Task: estimate the DFT-PBEsol result for Ti2NbMoSi4 (space group Pmm2).
Answer: volume 15 Å³/atom

Q: What does rVV10 give for trigonal MoSeTe (space group P3m1, trigonal)?
A: The volume is 24 Å³/atom.